Within harmonic transition-state theory on RPBE//rev-vdW-DF2, the reaction Ir(cod)(Cp)* → Ir(cyclo[CCHCHCHCH])(cod)* + H* on Ir(111) precovered with 5.6 CO per nm² (1.61 nm² cell, cod: 1,5-cyclooctadiene) (remark: the barrier may be too low, as DFT didn't follow the whole path; any barrier to entering the layer is left out; may be too fast, as any rise to the separated fragments isn't counted) is found to have a log10 of the reaction probability per collision from the gas (300 °C, if the layer doesn't block it) of -17.3. Within LDA, SnS-structured monolayer PbGeSSe with Ge and Se uppermost and Pb and S lowermost (with no polar displacement, on its own relaxed lattice) (remark: not checked against measurements) is found to have an energy relative to the polar form of 18.82 meV per 4-atom cell. SiF₄(a) → SiF₃(a) + F(a) on the Si-terminated (110) face of Mo₅Si₃ was studied in harmonic transition-state theory on optB88-vdW//rev-vdW-DF2 (remark: the same calculation in rev-vdW-DF2 missed its lab check on barriers), where its log10 of the forward rate constant in s⁻¹ (200 °C) equals 2.9, its log10 of the forward rate constant in s⁻¹ (300 °C) equals 4.4, its log10 of the forward rate constant in s⁻¹ (400 °C) equals 5.5, its log10 of the backward rate constant in s⁻¹ (300 °C, per site at unit coverages) equals 1.3 and its log10 of the reaction probability per collision from the gas (300 °C) equals -8.0. Within HSE06 on r2SCAN geometries, an O atom (bonded to 3 Ga; 2.85 Å from the defect) at interstitial H (charge +1; as a hydroxyl; nearest metals Zn at 2.3 Å, Ga at 2.4 Å, Zn at 2.5 Å, Ga at 2.7 Å and Ga at 3.2 Å) in Ga-Zn-O in the amorphous phase (Ga:Zn at. ratio 2:1) (remark: such values missed their lab check; a learned potential made the glass; includes a lasting rearrangement of the glass) is found to have a quadrupole coupling C_Q of ¹⁷O of 6.41 MHz. Within r2SCAN-D4/SMD//B3LYP-D4, the aqueous cleavage of the Si-O bond of Si(CH3)(OH)2-OSiH3 (a cluster model of a low-k organosilicate) by water (helped by F⁻) (3 further explicit waters, etchant at 1 mol/L, associative path) (remark: this method missed its lab check) is found to have a Gibbs energy barrier at 25 °C (largest rise from the reactants or any minimum reached first) of 78.3 kJ/mol and a log10 of the Eyring rate per bond in s⁻¹ (25 °C, 1 mol/L of etchant) of -0.9. The Cu–Y complex (Cuᵢ–Y_{Hf}) in m-HfO₂ (charge -1, spin 1/2, about C1 symmetry, nucleus: Cu with 3 O at 1.94 to 2.19 Å and 4 Hf at 2.57 to 2.75 Å, part of the defect and with the most spin) was studied in PBEsol on HSE06 geometries (remark: not checked against measurements; this charge is never the stable one), where its quadrupole coupling eQVzz/h of ⁶³Cu equals -36.4 MHz. Within r2SCAN+rVV10, an N atom (bonded to 2 C and Hf, and to Si of the surface) of intact adsorbed HfCp(NMe2)3 on p(2×2) asymmetric-dimer phase of clean Si₀.₅Ge₀.₅(100) (coverage = 0.82/nm2) (remark: one random arrangement of the alloy; partly dissociated, with a bond stretched by over 18%; at best metastable, as a reacted form is lower) is found to have a bond length N-C of 1.49 Å, a bond length N-Hf of 2.45 Å, a bond length N-Si (to the surface) of 1.87 Å and a height above the adsorbate-free surface's top heavy atom of 1.2 Å. the fragmentation of surface-bound Co(CO)₄ into Co(CO)₃ and CO adsorbates on Si-terminated CoSi₂(111) after preadsorption of 8.1 × 10¹⁴ Cl atoms/cm² (surface cell area 1.12 nm²) was studied in harmonic transition-state theory on optB88-vdW//rev-vdW-DF2 (remark: the same calculation in rev-vdW-DF2 missed its lab check on clean surfaces' barriers; the surface itself rearranges; may be too fast, as any rise to the separated fragments isn't counted), where its log10 of the forward rate constant in s⁻¹ (200 °C) equals 1.9, its log10 of the forward rate constant in s⁻¹ (300 °C) equals 4.0, its log10 of the forward rate constant in s⁻¹ (400 °C) equals 5.5 and its log10 of the reaction probability per collision from the gas (300 °C, if the layer doesn't block it) equals -9.0.